With the relaxation of a second structure type (r2SCAN+rVV10), we obtain for wurtzite LiBr [P63mc] a DFT energy gap change upon transition to the B1 (rock-salt) phase of 0.33 eV and a ΔV/V0 (original phase → B1) of -17.8 %.

With the relaxation of a second structure type (r2SCAN+rVV10), we obtain for wurtzite LaN a DFT energy gap change upon transition to the B1 (rock-salt) phase of -1.28 eV and a ΔV/V0 (original phase → B1) of -14.5 %.

With the relaxation of a second structure type (r2SCAN+rVV10), we obtain for WZ GaAs a DFT energy gap change upon transition to the B1 (rock-salt) phase of -1.04 eV and a ΔV/V0 (original phase → B1) of -16.9 %.

With the relaxation of a second structure type (r2SCAN+rVV10), we obtain for wurtzite InAs [P63mc] a DFT energy gap change upon transition to the B1 (rock-salt) phase of -0.18 eV and a ΔV/V0 (original phase → B1) of -19.5 %.

With the relaxation of a second structure type (r2SCAN+rVV10), we obtain for lithium chloride (LiCl) [P6_3mc, No. 186] a DFT energy gap change upon transition to the B1 (rock-salt) phase of 0.69 eV and a ΔV/V0 (original phase → B1) of -18.3 %.